DFT results

rock-salt magnesium monoxide, gallium incorporated on the magnesium sublattice, charge 0, spin 1/2, about Oh symmetry, nucleus: Mg with 6 O at 2.10 Å, 5.95 Å from the atom with the most spin, mean of 12 alike
functional: r²SCAN on HSE06 geometries
remark: this charge is never the stable one
²⁵Mg nuclear quadrupole coupling constant: -0.16 MHz
spin density integrated over the atom's Voronoi cell: 0.001 electrons

alpha-aluminium oxide, pair made of magnesium incorporated on the aluminum sublattice and nitrogen incorporated on the oxygen sublattice, charge +1, spin 1/2, about C1 symmetry, nucleus: Mg with 5 O at 1.85 to 2.22 Å and 1 N at 2.15 Å, part of the defect, 2.15 Å from the atom with the most spin
functional: PBEsol on HSE06 geometries
²⁵Mg nuclear quadrupole coupling constant: -9.85 MHz
spin density integrated over the atom's Voronoi cell: 0.012 electrons

4H-SiC in P63mc, Mg on Si's site next to Sc on Si's site, 4H polytype, charge +1, spin 2, on the hexagonal site of Si and the quasi-cubic site of Si, about Cs symmetry, nucleus: Mg with 4 C at 2.09 to 2.15 Å, part of the defect, 5.08 Å from the atom with the most spin
functional: hybrid DFT (HSE06)
remark: the ground state is unsure
²⁵Mg nuclear quadrupole coupling constant: -1.31 MHz
EFG asymmetry (Vxx − Vyy)/Vzz: 0.50
spin density integrated over the atom's Voronoi cell: 0.156 electrons
site-projected net spin of s character (PAW sphere): -0.012 electrons
net p-electron spin within the atom's projector augmented-wave sphere: 0.059 electrons
Nd↑ − Nd↓ in the atom's PAW sphere: 0.021 electrons

rutile TiO2 in P42/mnm, Mg on Ti's site next to interstitial H, charge 0, spin 1/2, about C1 symmetry, nucleus: Mg with 6 O at 2.02 to 2.09 Å, part of the defect, 2.09 Å from the atom with the most spin
functional: DD-PBE0 on HSE06 geometries
remark: this charge is never the stable one
²⁵Mg nuclear quadrupole coupling constant: 2.48 MHz
spin density integrated over the atom's Voronoi cell: -0.003 electrons